Crystal, Space group, System, Theory, Remark, Defect formation energy [eV]
tetragonal Ba2Au4Ga3Sn, P-4m2, "neutral gold-site vacancy (V_{Au}) (site 3 of 3), 30-atom cell, from the pure elements", HSE06, doubtful: it includes the strain energy of another functional's geometry, 1.66
trigonal MgZn5S4Se2, P3m1, "neutral selenium antisite on the sulfur site (Se_{S}) (site 1 of 4), 36-atom cell, from the pure elements", MACE-MPA-0 (machine-learned potential), -, 0.14
ScIn2Ga2N5, R3m, "neutral O interstitial, 30-atom cell, from the pure elements", PBEsol, -, 0.24
monoclinic Mo9NiSi6, C2, "neutral nickel antisite on the molybdenum site (Ni_{Mo}) (6-fold site), 32-atom cell, from the pure elements", HSE06, doubtful: it includes the strain energy of another functional's geometry, -0.83
monoclinic Y3RhPd2InSn2, Cm, "neutral palladium-site vacancy (V_{Pd}), 27-atom cell, from the pure elements", MACE-MPA-0 (machine-learned potential), doubtful: it relaxed to a cell whose proportions differ from the given one's by over 8%, 2.12
tetragonal Ti2W2N3, I4/mmm, "neutral titanium-site vacancy (V_{Ti}), 35-atom cell, from the pure elements", SevenNet-l3i5 (machine-learned potential), -, 2.34
orthorhombic Hf2WIrO8, Cmmm, "neutral oxygen self-interstitial (O_{i}), 24-atom cell, from the pure elements", vdW-DF-cx, doubtful: it includes the strain energy of another functional's geometry, -1.57
Sr2Pd3AsP2, Immm, "neutral Sr vacancy (next to 4 As, 2 P and 8 Pd), 32-atom cell, from the pure elements", rev-vdW-DF2, doubtful: it includes the strain energy of another functional's geometry, 3.90
Ag3BiSe4, Pmn21, "neutral Se vacancy (site 1 of 3), 32-atom cell, from the pure elements", PBEsol, doubtful: a reported test of magnetic order or of stability may not show what is said of it, 0.04
tetragonal ScRuPtSn, I-4m2, "neutral platinum antisite on the tin site (Pt_{Sn}), 32-atom cell, from the pure elements", PBEsol, -, 0.82
orthorhombic PtAu3, Pmm2, "neutral gold-site vacancy (V_{Au}) (site 3 of 3), 32-atom cell, Pt-rich", r²SCAN+rVV10, -, 0.94
orthorhombic Ti3Pt2PdZnIn2, Amm2, "neutral carbon in an interstitial position (C_{i}), 27-atom cell, from the pure elements", r²SCAN, -, 1.03
TiNi6Ge, P4/mmm, "neutral Ge-on-Ti antisite, 32-atom cell, from the pure elements", r²SCAN+rVV10, -, 1.02
Zr2TiC3, I4/mmm, "neutral H interstitial, 30-atom cell, from the pure elements", PBEsol, -, 0.39
orthorhombic K2CuBr3, Pnma, "neutral potassium self-interstitial (K_{i}), 48-atom cell, from the pure elements", r²SCAN, doubtful, 1.22
monoclinic InAl3As3Sb, C2, "neutral arsenic-site vacancy (V_{As}) (next to 2 Al and 2 In), 48-atom cell, from the pure elements", TM, doubtful: it includes the strain energy of another functional's geometry, 2.99
tetragonal Zr4N3, I4/mmm, "neutral carbon in an interstitial position (C_{i}), 35-atom cell, N-rich", PBEsol, -, -2.46
MgCd2Zn5O8, Pm, "neutral Cd vacancy (site 1 of 2), 32-atom cell, from the pure elements", PBEsol, doubtful, 4.52
tetragonal BeCu2Cl4, I-42m, "neutral copper self-interstitial (Cu_{i}), 35-atom cell, from the pure elements", BEEF-vdW, doubtful: it includes the strain energy of another functional's geometry, 2.81
cubic Cd3ZnSe4, P-43m, "neutral zinc self-interstitial (Zn_{i}), 32-atom cell, from the pure elements", LAK, doubtful: it includes the strain energy of another functional's geometry, 2.56
YZnPS, -, "neutral zinc-site vacancy (V_{Zn}) in a sheet, 32-atom cell, from the pure elements", PET-OMat-S (machine-learned potential), -, 2.09
rhombohedral Ce4Fe3B6, R-3m, "neutral iron-site vacancy (V_{Fe}) (6-fold site), 52-atom cell, from the pure elements", PBEsol, -, 3.01
monoclinic Na2In2SiS6, Cc, "neutral sulfur self-interstitial (S_{i}), 44-atom cell, from the pure elements", PBEsol, -, 0.85
LaSc3O6, R3, "neutral Cu interstitial, 40-atom cell, from the pure elements", r²SCAN+D3(BJ), doubtful: it includes the strain energy of another functional's geometry, 4.49
triclinic Cs3MnO3, P1, "neutral oxygen-site vacancy (V_{O}) (site 3 of 3), 28-atom cell, from the pure elements", PBEsol, -, 4.27
trigonal ZrNb2MoN4, P3m1, "neutral zirconium-site vacancy (V_{Zr}), 32-atom cell, from the pure elements", HSE06, doubtful: it includes the strain energy of another functional's geometry, 0.83
cubic BaSrCoWO6, F-43m, "neutral strontium-site vacancy (V_{Sr}), 40-atom cell, from the pure elements", r²SCAN, "not the ground state; doubtful: the run may have ended in a false, metastable or unconverged electronic or spin state", 5.68
PtPd3Au2, P4/mmm, "neutral Pt-on-Au antisite, 24-atom cell, from the pure elements", PBEsol, -, 0.20
trigonal Al3BN2P2, P3m1, "neutral hydrogen in an interstitial position (H_{i}), 32-atom cell, from the pure elements", LDA, doubtful: it includes the strain energy of another functional's geometry, 0.28
cubic MoCo2Al, Fm-3m, "neutral cobalt antisite on the molybdenum site (Co_{Mo}), 32-atom cell, from the pure elements", PBEsol, -, -0.18
La3Rh9P2, P-3m1, "neutral La vacancy (site 2 of 2), 28-atom cell, from the pure elements", vdW-DF-cx, doubtful: it includes the strain energy of another functional's geometry, 6.47
YAgS2, P3m1, "neutral S-on-Ag antisite, 36-atom cell, from the pure elements", r²SCAN+D3(BJ)-ATM, doubtful: it includes the strain energy of another functional's geometry, 1.64